Simulation summary

formula & space group & theory & shear modulus (Hill average) [GPa] & Young's modulus (Hill average) [GPa] & Poisson's ratio (Hill average) & longitudinal speed of sound in a polycrystal [km/s] & transverse speed of sound in a polycrystal [km/s] & elastic Debye temperature [K] \\
\hline
Pt3Ni4 & C2/m, monoclinic & PET-OMat-S (machine-learned potential) & 80.00 & 213.0 & 0.331 & 4.603 & 2.312 & 328.3 \\